DFT results

According to HSE, Ti3AuAl2 (P4/mmm) has a bulk modulus of 131 GPa.

At the SevenNet-l3i5 (machine-learned potential) level, LiLaYC3O9F (P3m1) shows a bulk modulus of 92 GPa.